DFT (r2SCAN) run on rutile GeO2 in P42/mnm, Nb on Ge's site, charge +1, atom: O with 2 Ge at 1.89 Å and 1 Nb at 1.97 Å, 2.0 Å from the defect finished: net Bader charge on O in the ground state = -1.26 e, change in O Bader charge relative to the perfect crystal = 0.03 e
LAK + Boltzmann transport with a constant mean free path run on orthorhombic Ni13Lu4C4 in Cmmm, r2SCAN structure, axes c < a < b (remark: the same calculation in r2SCAN missed its lab check; a component's sign depends on the scattering that is assumed) finished: ordinary low-field Hall coefficient RH for B ∥ a at 295 K (negative for electrons) = -1.77 ×10⁻¹⁰ m³/C, ordinary Hall effect (OHE) coefficient in a weak b-axis magnetic field at 295 K (negative for electrons) = 4.45 ×10⁻¹⁰ m³/C, RH (ordinary, B → 0, B ∥ c, T = 295 K, negative if electron-like) = -1.15 ×10⁻¹⁰ m³/C, direction-averaged ordinary low-field Hall coefficient RH at 295 K (negative for electrons) = 0.510 ×10⁻¹⁰ m³/C